{"formula": "CaCo₂GeP", "sg": "I4mm", "case": "same cell size and shape as SrCo₂GeP", "xc": "r2SCAN", "resistivity from phonons at 300 K (in the basal plane) [μΩ cm]": 30.55, "resistivity from phonons at 300 K (along c) [μΩ cm]": 40.10, "electron-phonon coupling constant λ": 0.341, "electrons' mean free path at 300 K [nm]": 5.771}
{"formula": "Y₃RhAl₃Sn₂", "sg": "P6̄2m", "xc": "PBEsol", "bulk modulus [GPa]": 88}
{"formula": "MgZn4Se5", "sg": "I-4m2", "case": "-4.5% biaxial strain in the (001) plane, other dimensions held", "xc": "r2SCAN", "remark": "without LO-TO splitting", "highest zone-center phonon frequency [cm⁻¹]": 385}
{"formula": "c-HfO₂", "xc": "r2SCAN", "remark": "doubtful", "density [g/cm³]": 10.80, "mean distance to the nearest neighbour [Å]": 2.190, "lattice constant a [Å]": 5.059, "mean distance from the Hf site to its 8 nearest neighbours [Å]": 2.190, "experiment": "density 10.3 g/cm³ (fluorite, high-temperature phase), a = 5.12 Å (fluorite)"}
{"formula": "CdAl₂Te₂Se₂", "sg": "C2", "xc": "WC", "calculated band gap [eV]": 1.48}
{"formula": "MnCo₃B₂", "sg": "Fmm2", "xc": "SevenNet-0 (machine-learned potential)", "highest zone-centre vibration of the computed cell [cm⁻¹]": 532.6}
{"formula": "YZrIn", "sg": "I4mm", "xc": "HSE06", "volume [Å³ per atom]": 25.6}
{"formula": "Sr3Hg2Mg2P4", "sg": "P-3m1", "xc": "OFR2", "density of states within about 0.4 eV of the Fermi level [states/eV per atom]": 0.334}